{"formula": "CaSnF6", "sg": "R-3", "xc": "r2SCAN meta-GGA", "frequency of the strongest IR mode [cm-1]": 559, "absolute infrared intensity of the most intense band [km/mol]": 767, "total IR intensity [km/mol]": 1951, "maximum polar LO phonon wavenumber [cm-1]": 637}
{"formula": "GeP₇", "sg": "P2₁/c", "case": "hole carriers", "xc": "r2SCAN + SOC", "remark": "The undoped crystal's own electrons and holes change the coefficient by 10 μV/K or more up to 10¹⁹ per cm³ at 900 K, and the second set's often at heavier doping and lower temperature too. Those values hang on the gap, and on giving electrons and holes the same relaxation time. r2SCAN usually makes a gap too narrow. HSE06 gives these bands a gap of 1.12 eV", "largest ratio of power factor to scattering time at 300 K [×10¹⁰ W/(m K² s)]": 4.2, "largest ratio of power factor to scattering time at 600 K [×10¹⁰ W/(m K² s)]": 12, "largest ratio of power factor to scattering time at 900 K [×10¹⁰ W/(m K² s)]": 20}
{"formula": "Ag2CdSnS4", "sg": "I-42m", "xc": "r2SCAN+rVV10", "mean force-constant self-term for Ag [N/m]": 49, "mean force-constant self-term for Cd [N/m]": 90, "mean force-constant self-term for Sn [N/m]": 219, "mean force-constant self-term for S [N/m]": 129}
{"formula": "Tl2TiF6", "sg": "P-3m1", "case": "electrons", "xc": "HSE06 + SOC", "remark": "The electrons are so heavy that they may hop rather than move in bands, which the calculation assumes", "Seebeck coefficient S at T = 900 K and doping concentration 1e+18 cm⁻³ [μV/K]": -903, "Seebeck coefficient S at T = 900 K and doping concentration 1e+19 cm⁻³ [μV/K]": -704, "Seebeck coefficient S at T = 900 K and doping concentration 1e+20 cm⁻³ [μV/K]": -506, "Seebeck coefficient S at T = 900 K and doping concentration 1e+21 cm⁻³ [μV/K]": -306}
{"formula": "BaGeSi3O9", "sg": "P-6c2", "xc": "r2SCAN meta-GGA", "Raman shift of the strongest line [cm-1]": 569, "percentage share of the strongest Raman line in the spectrum's area": 29, "absolute Raman efficiency of the dominant peak [×10⁻⁹ per cm per sr]": 24, "sum of the scattering efficiencies of all Raman lines [×10⁻⁹ per cm per sr]": 84, "average high-frequency dielectric constant ε∞": 2.79}
{"formula": "SrZn₂Ti₂O₇", "sg": "Imm2", "xc": "r2SCAN meta-GGA", "largest longitudinal piezoelectric stress constant [C/m²]": 1.44, "longitudinal d_max [pC/N]": 22.7, "largest piezoelectric shear constant d [pC/N]": 20.7, "unsigned hydrostatic piezo coefficient dh [pC/N]": 9.5, "longitudinal g_max [mV m/N]": 176, "maximum thickness-mode electromechanical coupling coefficient k_t² [%]": 15.9}
{"formula": "Na3AlH6", "sg": "P21/c", "xc": "r2SCAN meta-GGA", "sodium phonon band centre [cm-1]": 155, "aluminum phonon band centre [cm-1]": 282, "hydrogen phonon band centre [cm-1]": 964}
{"formula": "Yb₄Mg₄Fe₃H₂₂", "sg": "P4̄3m", "case": "hole carriers", "xc": "r2SCAN + SOC", "remark": "The undoped crystal's own electrons and holes change the coefficient by 10 μV/K or more up to 10²¹ per cm³ at 300 K, up to 10²¹ at 600 K and up to 10²¹ at 900 K, and the second set's often at heavier doping and lower temperature too. Those values, of which some even have their sign reversed, hang on the gap, and on giving electrons and holes the same relaxation time. r2SCAN can close a real gap. HSE06 gives these bands a gap of 1.35 eV; The holes are so heavy that they may hop rather than move in bands, which the calculation assumes", "Seebeck coefficient S at T = 300 K and doping concentration 1e+18 cm⁻³ [μV/K]": -102, "Seebeck coefficient S at T = 300 K and doping concentration 1e+19 cm⁻³ [μV/K]": -102, "Seebeck coefficient S at T = 300 K and doping concentration 1e+20 cm⁻³ [μV/K]": -104, "Seebeck coefficient S at T = 300 K and doping concentration 1e+21 cm⁻³ [μV/K]": -119}
{"formula": "Fe₂(HPO₃)₃ (ferric phosphite)", "sg": "P6₃/m", "case": "at T = 600 K", "xc": "r2SCAN+U", "frequency ω at which the normalized cumulative κL of 100 nm grains reaches 50% [cm-1]": 53, "frequency ω at which the normalized cumulative κL of 100 nm grains reaches 90% [cm-1]": 233}
{"formula": "Ag₂MgTiSe₄", "sg": "I4̄", "xc": "r2SCAN and r2SCAN+rVV10", "remark": "signs depend on the cell's orientation", "r41 (electronic contribution) [pm/V]": -5.05, "r63 (electronic contribution) [pm/V]": -4.73, "r13 (electronic contribution) [pm/V]": 1.66, "r51 (electronic contribution) [pm/V]": 1.78}
{"formula": "Mg₂SeS", "sg": "I4̄2d", "case": "at T = 300 K", "xc": "r2SCAN meta-GGA", "frequency ω at which the normalized cumulative κL of 100 nm grains reaches 50% [cm-1]": 71, "frequency ω at which the normalized cumulative κL of 100 nm grains reaches 90% [cm-1]": 158}
{"formula": "SrAlON", "sg": "Pca21", "xc": "r2SCAN meta-GGA", "mean energy of the longitudinal polar phonons [meV]": 56}
{"formula": "Mg₂GeI₆", "sg": "P3̄1m", "case": "at T = 300 K", "xc": "r2SCAN+rVV10", "lattice thermal conductivity (kL) [W/(m·K)]": 1.6, "isotope-pure lattice thermal conductivity (LTC) [W/(m·K)]": 1.6, "polycrystalline lattice thermal conductivity (100 nm grain size) [W/(m·K)]": 1.2, "phonon thermal diffusivity [mm²/s]": 1.4, "CV/V [MJ/(m³ K)]": 1.16, "Cv-weighted anharmonic phonon linewidth as % of frequency": 5.8}
{"formula": "CsH₂F₃", "sg": "P2₁2₁2₁", "xc": "r2SCAN meta-GGA", "αe": 5.60, "mean energy of the longitudinal polar phonons [meV]": 37}
{"formula": "GeRuTe", "sg": "P2₁/c", "case": "at T = 600 K", "xc": "r2SCAN meta-GGA", "frequency ω at which the normalized cumulative κL of 100 nm grains reaches 50% [cm-1]": 87, "frequency ω at which the normalized cumulative κL of 100 nm grains reaches 90% [cm-1]": 165}
{"formula": "gamma-PdCl2", "sg": "P21/c", "case": "at 600 K", "xc": "r2SCAN+rVV10", "a-axis phonon thermal conductivity κph [W/(m·K)]": 1.0, "LTC along the b-axis [W/(m·K)]": 1.7, "c-axis lattice thermal conductivity [W/(m·K)]": 4.6}
{"formula": "Y(CN2)F", "sg": "Cmcm", "xc": "r2SCAN meta-GGA", "maximum phonon wavenumber [cm-1]": 2241, "highest long-wavelength LO phonon frequency ωLO [cm-1]": 2240, "average phonon frequency [cm-1]": 510, "first-moment Debye temperature [K]": 979, "max. phononic bandgap width [cm-1]": 708, "vibrational zero-point energy [meV atom⁻¹]": 94.9}
{"formula": "Y₆RuO₁₂", "sg": "R3̄", "case": "at T = 300 K", "xc": "r2SCAN meta-GGA", "intragrain lattice thermal conductivity along a for a grain size of 100 nm [W/(m·K)]": 2.3, "intragrain lattice thermal conductivity along b for a grain size of 100 nm [W/(m·K)]": 2.3, "lattice thermal conductivity κL of an individual 100 nm crystallite along the c axis [W/(m·K)]": 2.9}
{"formula": "CsPrS2", "sg": "P63/mmc", "xc": "r2SCAN and r2SCAN+rVV10", "maximum polar LO phonon wavenumber [cm-1]": 281}
{"formula": "Ag₃CuS₂", "sg": "I4₁/a", "case": "hole carriers", "xc": "r2SCAN + SOC", "remark": "The undoped crystal's own electrons and holes change the coefficient by 10 μV/K or more up to 10¹⁸ per cm³ at 900 K, and the second set's often at heavier doping and lower temperature too. Those values hang on the gap, and on giving electrons and holes the same relaxation time. r2SCAN usually makes a gap too narrow. HSE06 gives these bands a gap of 1.94 eV", "largest ratio of power factor to scattering time at 300 K [×10¹⁰ W/(m K² s)]": 28, "largest ratio of power factor to scattering time at 600 K [×10¹⁰ W/(m K² s)]": 37, "largest ratio of power factor to scattering time at 900 K [×10¹⁰ W/(m K² s)]": 43}
{"formula": "Sr₂Ca₂Sb₂S", "sg": "I4/mmm", "xc": "r2SCAN+rVV10 and r2SCAN", "frequency of the strongest IR mode [cm-1]": 419, "absolute infrared intensity of the most intense band [km/mol]": 738, "total IR intensity [km/mol]": 2496, "maximum polar LO phonon wavenumber [cm-1]": 432}
{"formula": "MgIn₃", "sg": "Pm3̄m", "xc": "r2SCAN meta-GGA", "resistivity ρ at 300 K [uOhm cm]": 8}
{"formula": "Ga₅P₃Se₂S", "sg": "Pmm2", "xc": "r2SCAN meta-GGA", "energy above hull (E_hull) [meV atom⁻¹]": 5, "cohesive energy of the solid [eV/atom]": 3.56, "density ρ [g cm⁻³]": 4.34}
{"formula": "K4CaU3O12", "sg": "Im-3m", "xc": "r2SCAN meta-GGA", "remark": "has imaginary modes", "maximum polar LO phonon wavenumber [cm-1]": 755}
{"formula": "Nd₄MnOSe₆", "sg": "P6₃mc", "xc": "r2SCAN meta-GGA", "root-mean-square displacement of Nd along one axis at 0 K [Å]": 0.039, "root-mean-square displacement of Mn along one axis at 0 K [Å]": 0.053, "root-mean-square displacement of O along one axis at 0 K [Å]": 0.056, "root-mean-square displacement of Se along one axis at 0 K [Å]": 0.044}
{"formula": "BaAgTeF", "sg": "P4/nmm", "xc": "r2SCAN+rVV10", "constant-volume specific heat capacity at 298 K [kJ/(kg K)]": 0.246}
{"formula": "orthorhombic barium silicide", "sg": "Pnma", "case": "conduction electrons", "xc": "HSE06 + SOC", "Seebeck coefficient S at T = 600 K and doping concentration 1e+18 cm⁻³ [μV/K]": -667, "Seebeck coefficient S at T = 600 K and doping concentration 1e+19 cm⁻³ [μV/K]": -470, "Seebeck coefficient S at T = 600 K and doping concentration 1e+20 cm⁻³ [μV/K]": -283, "Seebeck coefficient S at T = 600 K and doping concentration 1e+21 cm⁻³ [μV/K]": -129}
{"formula": "BaAl₂Si₂", "sg": "Cmcm", "xc": "r2SCAN meta-GGA", "Tc assuming an effective Coulomb repulsion μ* of 0.10 [K]": 0.80, "Tc assuming an effective Coulomb repulsion μ* of 0.16 [K]": 0.17}
{"formula": "RbLaF4", "sg": "Pnma", "xc": "r2SCAN meta-GGA", "maximum polar LO phonon wavenumber [cm-1]": 411}
{"formula": "Mg2CdZnO4", "sg": "I-42m", "case": "holes", "xc": "r2SCAN + SOC", "Seebeck coefficient S at T = 300 K and doping concentration 1e+18 cm⁻³ [μV/K]": 680, "Seebeck coefficient S at T = 300 K and doping concentration 1e+19 cm⁻³ [μV/K]": 482, "Seebeck coefficient S at T = 300 K and doping concentration 1e+20 cm⁻³ [μV/K]": 288, "Seebeck coefficient S at T = 300 K and doping concentration 1e+21 cm⁻³ [μV/K]": 124}
{"formula": "InSbS", "sg": "Cm", "case": "conduction electrons", "xc": "HSE06 + SOC", "Seebeck coefficient S at T = 600 K and doping concentration 1e+18 cm⁻³ [μV/K]": -461, "Seebeck coefficient S at T = 600 K and doping concentration 1e+19 cm⁻³ [μV/K]": -273, "Seebeck coefficient S at T = 600 K and doping concentration 1e+20 cm⁻³ [μV/K]": -132, "Seebeck coefficient S at T = 600 K and doping concentration 1e+21 cm⁻³ [μV/K]": -66}
{"formula": "BaIn₂Te₄", "sg": "P4/nbm", "case": "at T = 600 K", "xc": "r2SCAN+rVV10", "frequency ω at which the normalized cumulative κL of 100 nm grains reaches 50% [cm-1]": 30, "frequency ω at which the normalized cumulative κL of 100 nm grains reaches 90% [cm-1]": 86}